First-principles data

- FeRu in P4/mmm: DFT (PBEsol) (remark: doubtful) ΔH<sub>f</sub> 0.2 eV/atom
- SrHg2Si2 in Imm2, Al substituting for Si (5-fold site), under -1.2% of biaxial strain in the (001) plane (on the ordered crystal's own axes), 12.5% Al: DFT (PBE) lattice parameter a 4.013 Å, b 5.168 Å, lattice parameter c 11.45 Å, average distance from the impurity site to the 5 nearest atoms 2.635 Å, change in average atomic volume 0.854 %